{"formula": "SnP2Se3S3", "sg": "R3", "xc": "r2SCAN+rVV10", "F_vib(298 K) [meV atom⁻¹]": -8}
{"formula": "CdInAsS", "sg": "R3m", "xc": "r2SCAN+rVV10", "F_vib(200 K) [meV atom⁻¹]": 0.0}
{"formula": "PSe", "sg": "No. 12", "xc": "r2SCAN+rVV10", "F_vib(298 K) [meV atom⁻¹]": -17}